Calculations on Ba$_{2}$MnO$_{3}$ [P$\bar{3}$m1] (external pressure of 16 GPa) with PBEsol+SOC yield a total magnetic moment per atom of 0.83 μ_B/atom.

Calculations on CuSnGeO5 [C2/c] (on the lattice of CdSnGeO5) with HSE06 hybrid DFT yield a total magnetic moment per atom of 0.12 μ_B/atom.